Calculated properties

DFT (r2SCAN) run on ordered Ta0.5Nb0.5Au2 in Cmmm, No. 65 finished: nearest-neighbour bond length d(Nb–Au) = 2.86 Å, nearest-neighbour bond length d(Ta–Au) = 2.86 Å
DFT (r2SCAN) run on Au2GaAl6 in Immm, No. 71 finished: EFG V_zz (Ga) = 2.08 ×10²¹ V/m², (V_xx − V_yy)/V_zz at the Ga site = 0.00, absolute value of eQV_zz/h at the gallium nucleus = 8.61 MHz, highest Ga NQR frequency = 4.31 MHz